Computed values

bare, unpassivated (111) Cu₂O, C atom (bonded to 3 H and C; one of 2 alike) of intact adsorbed iPrOH, areal coverage of 0.81 per square nanometer; r2SCAN+rVV10 (remark: another termination may be more stable; the surface is metastable, as it has a lower form; includes a rearrangement of the slab); min. C-H bond distance 1.09 Å; distance from C to its farthest bonded H neighbor 1.10 Å; length of the C–C bond 1.51 Å; perpendicular height above the outermost heavy atom of the adsorbate-free substrate 2.3 Å